DFT results

La2Hf2O5Te2 [I4/mmm] by DFT-HSE06 → calculated smallest direct band-gap energy Eg,dir 2.04 eV, bandgap calculated with spin–orbit coupling (SOC) 1.73 eV, calculated SOC-corrected minimum direct gap 1.73 eV
CsK2P2 [C2/m] by DFT-HSE06 → calculated smallest direct band-gap energy Eg,dir 0.18 eV